Crystal & Symmetry & Case & Functional & Remark & Result \\
\hline
amorphous InGaZnO4 of low density (5.24 g/cm³) & - & random atom, defect-free & LAK ΔSCF on r2SCAN geometries & not checked against measurements; a learned potential made the glass & core-level In 3d binding-energy shift (relative to its element's mean in the defect-free film, mean over 16 sites) -0.04 eV; core-level In 3d binding-energy shift (relative to its element's mean in the defect-free film, lowest of 16 sites) -0.51 eV; core-level In 3d binding-energy shift (relative to its element's mean in the defect-free film, highest of 16 sites) 0.48 eV; scatter (1σ) of the core-level In 3d binding-energy shift (over 16 sites) 0.25 eV; core-level In 3d binding-energy shift (relative to its element's mean in the defect-free film, mean over the 7 sites where it's bonded to 5 O) -0.07 eV; core-level In 3d binding-energy shift (relative to its element's mean in the defect-free film, mean over the 7 sites where it's bonded to 6 O) -0.05 eV \\
bixbyite In2O3 & Ia-3, no. 206 & pair made of a hafnium atom occupying an indium lattice site and the oxygen self-interstitial, charge -1, on the In site with 6 O at 2.13 to 2.23 Å, atom: In with 7 O at 2.14 to 2.59 Å, 2.1 Å from the defect & r2SCAN ΔSCF & such values missed their lab check, which had only other elements & core-level In 3d binding-energy shift (relative to the same site in the perfect crystal) -0.56 eV; core-level In 3d binding-energy shift (relative to the mean over In's sites in the perfect crystal) -0.55 eV; initial-state part of the In 3d shift (relative to the same site in the perfect crystal) -0.56 eV; final-state (screening) part of the In 3d shift (relative to the same site in the perfect crystal) 0.00 eV \\
a-InGaZnO (In:Ga:Zn = 2:1:2) & - & In atom (with a share of the trapped electrons; neighbours O at 2.19, 2.29, 2.36 and 2.45 Å; nearest metal Zn at 2.55 Å; 2.69 Å from the defect) at interstitial H (charge -1; as a hydroxyl; nearest metals Zn at 2.5 Å, In at 2.7 Å, Ga at 2.7 Å, Ga at 2.9 Å and Ga at 3.0 Å) & HSE06 ΔSCF on r2SCAN geometries & not checked against measurements; a learned potential made the glass; it may ionize in a larger cell; metals trap two of the electrons, and in HSE06 such forms are almost never as stable as charge +1; includes a lasting rearrangement of the glass; without the cell's charged background, about 0.2 eV higher per unit of positive charge & core-level In 3d binding-energy shift (relative to its element's mean in the defect-free film) -0.66 eV \\
bilayer of a-HfO2 on top of a-In2O3 & - & In atom (bonded to 5 O at 2.05 to 2.26 Å; 2.8 Å from the defect's centre; 2.4 Å into the amorphous In2O3 from the interface) at an O vacancy with added NH (charge +4; 1.3 Å into the amorphous In2O3 from the interface) in a stack & r2SCAN ΔSCF on HSE06 geometries & atoms' shifts narrowly missed their lab check; one small model of the interface; includes a wider rearrangement of the stack; atoms move off their sites; the passivant doesn't stay bonded at the defect & core-level In 3d binding-energy shift (relative to the mean line inside the amorphous In2O3 without the defect) 0.45 eV \\
a-InGaZnO (In:Ga:Zn = 2:3:1) & - & In atom (with a share of the trapped electrons; neighbours O at 2.10, 2.14, 2.25 and 2.41 Å; nearest metal Ga at 2.60 Å; 4.86 Å from the defect) at interstitial H (charge -1; as a hydroxyl; nearest metals Ga at 2.5 Å, In at 2.5 Å, Ga at 2.6 Å, Ga at 3.0 Å and Ga at 3.0 Å) & LAK ΔSCF on r2SCAN geometries & not checked against measurements; a learned potential made the glass; it may ionize in a larger cell; metals trap two of the electrons, and in HSE06 such forms are almost never as stable as charge +1; without the cell's charged background, about 0.2 eV higher per unit of positive charge & core-level In 3d binding-energy shift (relative to its element's mean in the defect-free film) -0.57 eV \\
a-InGaZnO (In:Ga:Zn = 2:2:1) & - & In atom (with a share of the trapped electrons; neighbours O at 2.11, 2.16 and 2.34 Å; nearest metal Ga at 2.65 Å; 2.75 Å from the defect) at interstitial H (charge -1; as a hydroxyl; nearest metals Ga at 2.3 Å, In at 2.5 Å, In at 2.7 Å, In at 2.9 Å and Zn at 3.2 Å) & r2SCAN ΔSCF & not checked against measurements; a learned potential made the glass; metals trap two of the electrons, and in HSE06 such forms are almost never as stable as charge +1; without the cell's charged background, about 0.2 eV higher per unit of positive charge & core-level In 3d binding-energy shift (relative to its element's mean in the defect-free film) 0.04 eV \\
a-InGaZnO (In:Ga:Zn = 10:1:1) & - & In atom (neighbours O at 2.15, 2.17, 2.18, 2.18, 2.22 and 2.22 Å; nearest metal In at 3.14 Å; 2.91 Å from the defect) at interstitial H (charge +1; as a hydroxyl; nearest metals In at 2.5 Å, In at 2.6 Å, In at 2.8 Å, In at 2.9 Å and In at 2.9 Å) & LAK ΔSCF on r2SCAN geometries & not checked against measurements; a learned potential made the glass; the structure isn't a minimum in HSE06; includes a lasting rearrangement of the glass; without the cell's charged background, about 0.2 eV higher per unit of positive charge & core-level In 3d binding-energy shift (relative to its element's mean in the defect-free film) -0.31 eV \\
a-InGaZnO (In:Ga:Zn = 2:1:1) & - & In atom (with a share of the trapped electrons; neighbours O at 2.10, 2.14 and 2.26 Å; nearest metal Zn at 2.76 Å; 4.51 Å from the defect) at an O vacancy holding one H (charge -1; as H on metal; the missing O was bonded to 2 Ga and 1 Zn; nearest metals Ga at 1.7 Å, Ga at 1.9 Å, Zn at 2.4 Å, Ga at 2.6 Å and Ga at 3.7 Å) & HSE06 ΔSCF on r2SCAN geometries & not checked against measurements; a learned potential made the glass; the structure isn't a minimum in HSE06; metals trap two of the electrons, and in HSE06 such forms are almost never as stable as charge +1; without the cell's charged background, about 0.2 eV higher per unit of positive charge & core-level In 3d binding-energy shift (relative to its element's mean in the defect-free film) -0.18 eV \\